{"formula": "WMoSe4", "sg": "Pmma", "xc": "r2SCAN+D3(BJ)", "unit-cell edge length a [angstrom]": 13.04, "lattice constant b [angstrom]": 3.301, "unit-cell edge length c [angstrom]": 5.719, "density ρ [g cm⁻³]": 8.037, "mean NN distance [angstrom]": 2.526, "mean spacing of neighbouring layers [angstrom]": 6.519}
{"formula": "Ti2TaNbRu4", "sg": "P4/mmm", "case": "Hf substituting for Ti (site 1 of 2), 25% Hf", "xc": "r2SCAN", "unit-cell edge length a [angstrom]": 4.432, "unit-cell edge length c [angstrom]": 6.273, "average bond length at the dopant site (8 nearest neighbors) [angstrom]": 2.745, "relative change in mean atomic volume [%]": 1.793}
{"formula": "Ge2SSe", "sg": "P21/m", "xc": "rev-vdW-DF2", "unit-cell edge length a [angstrom]": 4.356, "lattice constant b [angstrom]": 3.789, "unit-cell edge length c [angstrom]": 10.75, "density ρ [g cm⁻³]": 4.796, "mean NN distance [angstrom]": 2.495, "β angle of the conventional unit cell [deg]": 90.63}
{"formula": "ordered Ba0.5Sr0.5O", "sg": "No. 123", "case": "Cs-for-Ba substitution (Cs_Ba), on 1 of 8 sublattice sites", "xc": "PBE", "unit-cell edge length a [angstrom]": 3.853, "unit-cell edge length c [angstrom]": 5.448, "average bond length at the dopant site (6 nearest neighbors) [angstrom]": 2.858, "relative change in mean atomic volume [%]": 0.817}